quartz (silicon(IV) oxide) (P3₂21, no. 154), hafnium–sodium defect pair (Hf(Si)–Naᵢ), net spin 0 μB at charge +1 and 1 μB at charge 0 / HISS (remark: one charge is never the lowest (negative U); such values missed their lab check) / lattice relaxation energy in charge state +1, starting from the relaxed structure of charge state 0: 1.69 eV / Huang–Rhys factor in charge state +1, starting from the geometry of charge state 0: 63 / effective phonon energy at charge +1, +1/0 configuration coordinate: 23 meV / effective phonon energy at charge 0, +1/0 configuration coordinate: 26 meV / free-to-bound emission linewidth at 0 K (hole capture in charge state 0): 0.62 eV
bixbyite diindium trioxide, nitrogen–hydrogen defect pair (N(O)–Hᵢ), net spin 1 μB at charge +1 and 0 μB at charge 0, in a metastable form at charge 0 / DFT-r2SCAN (remark: one charge is never the lowest (negative U); such values missed their lab check) / lattice relaxation energy in charge state +1, starting from the relaxed structure of charge state 0: 0.76 eV / Huang–Rhys factor in charge state +1, starting from the geometry of charge state 0: 23 / effective phonon energy at charge +1, +1/0 configuration coordinate: 28 meV / lattice relaxation energy in charge state 0, starting from the relaxed structure of charge state +1: 0.94 eV / Huang–Rhys factor in charge state 0, starting from the geometry of charge state +1: 24 / effective phonon energy at charge 0, +1/0 configuration coordinate: 35 meV
β-trisilicon tetranitride, vacancy–hydrogen defect pair (V(N)–Hᵢ), on the N site with 3 Si neighbours at a mean 1.73 Å, net spin 1 μB at charge +1 and 0 μB at charge 0, in a metastable form at charge +1 / DFT-HSE06 (remark: one charge is never the lowest (negative U); from an extrapolated curve; such values missed their lab check) / lattice relaxation energy in charge state +1, starting from the relaxed structure of charge state 0: 1.36 eV / Huang–Rhys factor in charge state +1, starting from the geometry of charge state 0: 35
HfZrO4 (Pc), Al on Hf's site, net spin 2 μB at charge +1 and 1 μB at charge 0 / HISS (remark: the same atoms are lower as another defect; such values missed their lab check) / lattice relaxation energy in charge state +1, starting from the relaxed structure of charge state 0: 1.35 eV / Huang–Rhys factor in charge state +1, starting from the geometry of charge state 0: 41 / effective phonon energy at charge +1, +1/0 configuration coordinate: 28 meV / lattice relaxation energy in charge state 0, starting from the relaxed structure of charge state +1: 1.38 eV / Huang–Rhys factor in charge state 0, starting from the geometry of charge state +1: 40 / effective phonon energy at charge 0, +1/0 configuration coordinate: 30 meV
carbon (C) (Fd3̄m, no. 227), substitutional chlorine dopant, net spin 2 μB at charge -1 and 1 μB at charge -2 / DFT-r2SCAN (remark: one charge would lose its carrier to a band; such values missed their lab check) / lattice relaxation energy in charge state -1, starting from the relaxed structure of charge state -2: 0.15 eV / Huang–Rhys factor in charge state -1, starting from the geometry of charge state -2: 2.0 / effective phonon energy at charge -1, -1/-2 configuration coordinate: 74 meV / lattice relaxation energy in charge state -2, starting from the relaxed structure of charge state -1: 0.12 eV / Huang–Rhys factor in charge state -2, starting from the geometry of charge state -1: 1.7 / effective phonon energy at charge -2, -1/-2 configuration coordinate: 74 meV
4H-carborundum, substitutional aluminum on the silicon site, on the hexagonal site of Si, net spin 1 μB at charge 0 and 0 μB at charge -1 / HISS (remark: from an extrapolated curve; such values missed their lab check) / lattice relaxation energy in charge state 0, starting from the relaxed structure of charge state -1: 0.39 eV / Huang–Rhys factor in charge state 0, starting from the geometry of charge state -1: 6.1
A-type lanthanum sesquioxide, substitutional antimony on the lanthanum site, net spin 0 μB at charge 0 and 1 μB at charge -1 / DFT-r2SCAN (remark: one charge is never the lowest (negative U); such values missed their lab check) / lattice relaxation energy in charge state 0, starting from the relaxed structure of charge state -1: 1.93 eV / Huang–Rhys factor in charge state 0, starting from the geometry of charge state -1: 69 / effective phonon energy at charge 0, 0/-1 configuration coordinate: 25 meV / effective phonon energy at charge -1, 0/-1 configuration coordinate: 18 meV
elemental silicon-I, arsenic–fluorine defect pair (As(Si)–Fᵢ), net spin 0 μB at charge +2 and 1 μB at charge +1 / HISS (remark: one charge is never the lowest (negative U); the pair isn't bound at some charges; such values missed their lab check) / lattice relaxation energy in charge state +2, starting from the relaxed structure of charge state +1: 0.29 eV / Huang–Rhys factor in charge state +2, starting from the geometry of charge state +1: 9.5 / effective phonon energy at charge +2, +2/+1 configuration coordinate: 30 meV / lattice relaxation energy in charge state +1, starting from the relaxed structure of charge state +2: 0.14 eV / Huang–Rhys factor in charge state +1, starting from the geometry of charge state +2: 7.1 / effective phonon energy at charge +1, +2/+1 configuration coordinate: 19 meV
diamond-cubic germanium, arsenic–carbon defect pair (As(Ge)–C(Ge)), net spin 1 μB at charge 0 and 0 μB at charge -1 / DFT-r2SCAN (remark: the pair isn't bound at some charges; such values missed their lab check) / lattice relaxation energy in charge state 0, starting from the relaxed structure of charge state -1: 0.10 eV / Huang–Rhys factor in charge state 0, starting from the geometry of charge state -1: 4.7 / effective phonon energy at charge 0, 0/-1 configuration coordinate: 22 meV / lattice relaxation energy in charge state -1, starting from the relaxed structure of charge state 0: 0.08 eV / Huang–Rhys factor in charge state -1, starting from the geometry of charge state 0: 3.9 / effective phonon energy at charge -1, 0/-1 configuration coordinate: 21 meV
zinc-blende InP (F-43m), Rh on In's site, net spin 0 μB at charge +2 and 1 μB at charge +1 / DFT-r2SCAN (remark: such values missed their lab check) / lattice relaxation energy in charge state +2, starting from the relaxed structure of charge state +1: 0.14 eV / Huang–Rhys factor in charge state +2, starting from the geometry of charge state +1: 9.0 / effective phonon energy at charge +2, +2/+1 configuration coordinate: 13 meV / lattice relaxation energy in charge state +1, starting from the relaxed structure of charge state +2: 0.15 eV / Huang–Rhys factor in charge state +1, starting from the geometry of charge state +2: 9.5 / effective phonon energy at charge +1, +2/+1 configuration coordinate: 14 meV
cubic Y2O3 (Ia-3), Cu on Y's site, on the Y site with 6 O neighbours at a mean 2.28 Å, net spin 2 μB at charge 0 and 1 μB at charge -1, in a metastable form at charge -1 / DFT-r2SCAN (remark: such values missed their lab check) / lattice relaxation energy in charge state 0, starting from the relaxed structure of charge state -1: 1.03 eV / Huang–Rhys factor in charge state 0, starting from the geometry of charge state -1: 28 / effective phonon energy at charge 0, 0/-1 configuration coordinate: 31 meV / lattice relaxation energy in charge state -1, starting from the relaxed structure of charge state 0: 1.12 eV / Huang–Rhys factor in charge state -1, starting from the geometry of charge state 0: 36 / effective phonon energy at charge -1, 0/-1 configuration coordinate: 25 meV
alpha-aluminum(III) oxide, aluminum interstitial, net spin 0 μB at charge +1 and 1 μB at charge 0, in a metastable form at charge +1 / DFT-HSE06 (remark: a lower electronic state was found; such values missed their lab check) / lattice relaxation energy in charge state +1, starting from the relaxed structure of charge state 0: 2.33 eV / Huang–Rhys factor in charge state +1, starting from the geometry of charge state 0: 41 / effective phonon energy at charge +1, +1/0 configuration coordinate: 52 meV / effective phonon energy at charge 0, +1/0 configuration coordinate: 54 meV / free-to-bound emission linewidth at 0 K (hole capture in charge state 0): 0.71 eV
wurtzite beryllium monoxide (P6₃mc, no. 186), substitutional fluorine on the oxygen site, net spin 0 μB at charge +1 and 1 μB at charge 0 / DFT-r2SCAN (remark: one charge is never the lowest (negative U); such values missed their lab check) / lattice relaxation energy in charge state +1, starting from the relaxed structure of charge state 0: 2.74 eV / Huang–Rhys factor in charge state +1, starting from the geometry of charge state 0: 46 / effective phonon energy at charge +1, +1/0 configuration coordinate: 55 meV / effective phonon energy at charge 0, +1/0 configuration coordinate: 53 meV / free-to-bound emission linewidth at 0 K (hole capture in charge state 0): 0.96 eV
tetragonal SrTiO3 (I4/mcm), Mo on Ti's site, net spin 2 μB at charge 0 and 3 μB at charge -1 / DD-r²SCAN (remark: depends on the cell's size; may include a distortion of the host itself; such values missed their lab check) / lattice relaxation energy in charge state 0, starting from the relaxed structure of charge state -1: 0.81 eV / Huang–Rhys factor in charge state 0, starting from the geometry of charge state -1: 16 / effective phonon energy at charge 0, 0/-1 configuration coordinate: 39 meV / lattice relaxation energy in charge state -1, starting from the relaxed structure of charge state 0: 0.74 eV / Huang–Rhys factor in charge state -1, starting from the geometry of charge state 0: 15 / effective phonon energy at charge -1, 0/-1 configuration coordinate: 38 meV
zinc-blende GaAs (F-43m), Pd on Ga's site, net spin 2 μB at charge +1 and 3 μB at charge 0 / HISS (remark: the spin is unsure; such values missed their lab check) / lattice relaxation energy in charge state +1, starting from the relaxed structure of charge state 0: 0.08 eV / Huang–Rhys factor in charge state +1, starting from the geometry of charge state 0: 5.4 / effective phonon energy at charge +1, +1/0 configuration coordinate: 13 meV / lattice relaxation energy in charge state 0, starting from the relaxed structure of charge state +1: 0.10 eV / Huang–Rhys factor in charge state 0, starting from the geometry of charge state +1: 6.1 / effective phonon energy at charge 0, +1/0 configuration coordinate: 15 meV
wurtzite gallium mononitride, vacancy–fluorine defect pair (V(Ga)–Fᵢ), net spin 1 μB at charge -1 and 0 μB at charge -2 / DD-r²SCAN (remark: such values missed their lab check) / lattice relaxation energy in charge state -1, starting from the relaxed structure of charge state -2: 0.64 eV / Huang–Rhys factor in charge state -1, starting from the geometry of charge state -2: 17 / effective phonon energy at charge -1, -1/-2 configuration coordinate: 32 meV / lattice relaxation energy in charge state -2, starting from the relaxed structure of charge state -1: 0.70 eV / Huang–Rhys factor in charge state -2, starting from the geometry of charge state -1: 18 / effective phonon energy at charge -2, -1/-2 configuration coordinate: 34 meV
ordered GeSe₀.₇₅S₀.₂₅ (P1̄, no. 2), substitutional palladium on the germanium site, an ordered alloy, on the 2i site with 1 S + 2 Se neighbours at a mean 2.53 Å / DD-RSH-CAM (remark: may be too deep; unreliable, as a larger cell changes the relaxation energy greatly) / Franck–Condon relaxation energy on hole trapping by the -2 charge state: 0.29 eV
hexagonal boron nitride, substitutional beryllium on the boron site, net spin 1 μB at charge 0 and 0 μB at charge -1 / DD-r²SCAN (remark: such values missed their lab check) / lattice relaxation energy in charge state 0, starting from the relaxed structure of charge state -1: 0.42 eV / Huang–Rhys factor in charge state 0, starting from the geometry of charge state -1: 3.1 / effective phonon energy at charge 0, 0/-1 configuration coordinate: 119 meV / lattice relaxation energy in charge state -1, starting from the relaxed structure of charge state 0: 0.51 eV / Huang–Rhys factor in charge state -1, starting from the geometry of charge state 0: 3.5 / effective phonon energy at charge -1, 0/-1 configuration coordinate: 137 meV
2H-tungsten(IV) selenide, selenium vacancy, net spin 0 μB at charge 0 and 1 μB at charge -1 / DD-r²SCAN (remark: such values missed their lab check) / lattice relaxation energy in charge state 0, starting from the relaxed structure of charge state -1: 0.11 eV / Huang–Rhys factor in charge state 0, starting from the geometry of charge state -1: 8.0 / effective phonon energy at charge 0, 0/-1 configuration coordinate: 14 meV / lattice relaxation energy in charge state -1, starting from the relaxed structure of charge state 0: 0.12 eV / Huang–Rhys factor in charge state -1, starting from the geometry of charge state 0: 8.3 / effective phonon energy at charge -1, 0/-1 configuration coordinate: 14 meV
beta-gallium sesquioxide, sulfur–vacancy defect pair (S(O)–V(Ga)), on the Ga site with 4 O neighbours at a mean 1.84 Å and the O site with 3 Ga neighbours at a mean 1.87 Å, net spin 0 μB at charge +1 and 1 μB at charge 0 / DD-r²SCAN (remark: one charge is never the lowest (negative U); the same atoms are lower as another defect; a lower electronic state was found; it has rearranged away from the named sites; from an extrapolated curve; such values missed their lab check) / lattice relaxation energy in charge state 0, starting from the relaxed structure of charge state +1: 2.94 eV / Huang–Rhys factor in charge state 0, starting from the geometry of charge state +1: 71
anatase titanium(IV) oxide (I4₁/amd, no. 141), substitutional zinc on the titanium site, net spin 1 μB at charge -1 and 0 μB at charge -2 / DFT-r2SCAN (remark: one charge is never the lowest (negative U); from an extrapolated curve; such values missed their lab check) / lattice relaxation energy in charge state -1, starting from the relaxed structure of charge state -2: 0.90 eV / Huang–Rhys factor in charge state -1, starting from the geometry of charge state -2: 21
indium gallium zinc oxide (InGaZnO₄) (P2/m, no. 10), lithium–fluorine defect pair (Li(Zn)–Fᵢ), with its cations ordered, net spin 2 μB at charge 0 and 1 μB at charge -1 / HISS (remark: the same atoms are lower as another defect; such values missed their lab check) / lattice relaxation energy in charge state 0, starting from the relaxed structure of charge state -1: 1.32 eV / Huang–Rhys factor in charge state 0, starting from the geometry of charge state -1: 44 / effective phonon energy at charge 0, 0/-1 configuration coordinate: 27 meV / lattice relaxation energy in charge state -1, starting from the relaxed structure of charge state 0: 1.80 eV / Huang–Rhys factor in charge state -1, starting from the geometry of charge state 0: 53 / effective phonon energy at charge -1, 0/-1 configuration coordinate: 31 meV
hafnium(IV) silicate (HfSiO₄) (I4₁/amd, no. 141), substitutional scandium on the hafnium site, net spin 1 μB at charge 0 and 0 μB at charge -1 / DFT-r2SCAN (remark: the same atoms are lower as another defect; depends on the cell's size; from an extrapolated curve; such values missed their lab check) / lattice relaxation energy in charge state 0, starting from the relaxed structure of charge state -1: 0.33 eV / Huang–Rhys factor in charge state 0, starting from the geometry of charge state -1: 3.9
cubic zinc monoselenide, hydrogen interstitial, net spin 0 μB at charge +1 and 1 μB at charge 0 / DD-r²SCAN (remark: a lower electronic state was found; one charge is never the lowest (negative U); from an extrapolated curve; such values missed their lab check) / lattice relaxation energy in charge state 0, starting from the relaxed structure of charge state +1: 1.52 eV
zinc-blende ZnTe, substitutional copper on the zinc site, net spin 1 μB at charge 0 and 0 μB at charge -1 / DFT-r2SCAN (remark: depends on the cell's size; such values missed their lab check) / lattice relaxation energy in charge state 0, starting from the relaxed structure of charge state -1: 0.06 eV / Huang–Rhys factor in charge state 0, starting from the geometry of charge state -1: 3.7 / effective phonon energy at charge 0, 0/-1 configuration coordinate: 11 meV / lattice relaxation energy in charge state -1, starting from the relaxed structure of charge state 0: 0.07 eV / Huang–Rhys factor in charge state -1, starting from the geometry of charge state 0: 3.9 / effective phonon energy at charge -1, 0/-1 configuration coordinate: 12 meV
monoclinic HfO2 (P21/c), C on O's site next to a vacancy of O, on the O site with 4 Hf neighbours at a mean 2.20 Å and the O site with 3 Hf neighbours at a mean 2.08 Å, net spin 0 μB at charge +2 and 1 μB at charge +1, in a metastable form at charge +1 / HISS (remark: it has rearranged away from the named sites; one charge is never the lowest (negative U); such values missed their lab check) / lattice relaxation energy in charge state +2, starting from the relaxed structure of charge state +1: 1.52 eV / lattice relaxation energy in charge state +1, starting from the relaxed structure of charge state +2: 1.23 eV
zinc-blende Si₀.₅Ge₀.₅, carbon–vacancy defect pair (C(Si)–V(Ge)), an ordered alloy, net spin 0 μB at charge 0 and 1 μB at charge -1 / DFT-HSE06 (remark: the same atoms are lower as another defect; the spin is unsure; may be a broken-symmetry spin state; such values missed their lab check) / lattice relaxation energy in charge state 0, starting from the relaxed structure of charge state -1: 0.21 eV / Huang–Rhys factor in charge state 0, starting from the geometry of charge state -1: 16 / effective phonon energy at charge 0, 0/-1 configuration coordinate: 13 meV / lattice relaxation energy in charge state -1, starting from the relaxed structure of charge state 0: 0.34 eV / Huang–Rhys factor in charge state -1, starting from the geometry of charge state 0: 21 / effective phonon energy at charge -1, 0/-1 configuration coordinate: 16 meV
monoclinic zirconium(IV) oxide, substitutional technetium on the zirconium site, net spin 3 μB at charge 0 and 2 μB at charge -1 / DFT-r2SCAN (remark: such values missed their lab check) / lattice relaxation energy in charge state 0, starting from the relaxed structure of charge state -1: 0.74 eV / Huang–Rhys factor in charge state 0, starting from the geometry of charge state -1: 12 / effective phonon energy at charge 0, 0/-1 configuration coordinate: 53 meV / lattice relaxation energy in charge state -1, starting from the relaxed structure of charge state 0: 0.68 eV / Huang–Rhys factor in charge state -1, starting from the geometry of charge state 0: 11 / effective phonon energy at charge -1, 0/-1 configuration coordinate: 50 meV
zinc-blende gallium(III) antimonide (F4̄3m, no. 216), gallium vacancy, net spin 2 μB at charge -1 and 1 μB at charge -2 / HISS (remark: the spin is unsure; such values missed their lab check) / lattice relaxation energy in charge state -1, starting from the relaxed structure of charge state -2: 0.10 eV / Huang–Rhys factor in charge state -1, starting from the geometry of charge state -2: 11 / effective phonon energy at charge -1, -1/-2 configuration coordinate: 8 meV / lattice relaxation energy in charge state -2, starting from the relaxed structure of charge state -1: 0.13 eV / Huang–Rhys factor in charge state -2, starting from the geometry of charge state -1: 13 / effective phonon energy at charge -2, -1/-2 configuration coordinate: 10 meV